DFT results

1. Mn3CrCoGe3 in P6322: DFT (PBEsol) volume 12.9 Å³/atom